zinc-blende cadmium selenide (F-43m), spin-restricted by r²SCAN → theoretical band gap 1.02 eV [expt.: CdSe (zincblende, F-43m): band gap 1.7 eV (300 K)]
Bi6MoO12 (P1) by HSE06 → theoretical band gap 2.69 eV